An O atom (bonded to 1 In, 1 Ga and 1 Zn; 2.29 Å from the defect) at interstitial H (charge -1; as a hydroxyl; nearest metals Ga at 2.4 Å, Ga at 2.5 Å, Zn at 2.5 Å, Ga at 2.8 Å and In at 2.8 Å) in a-InGaZnO4 obtained at a quenching rate of 3 K ps⁻¹ was studied in LAK on r2SCAN geometries (remark: such values missed their lab check; a learned potential made the glass; the structure isn't a minimum in HSE06; metals trap two of the electrons, and in HSE06 such forms are almost never as stable as charge +1; includes a lasting rearrangement of the glass), where its ¹⁷O C_Q equals 5.50 MHz.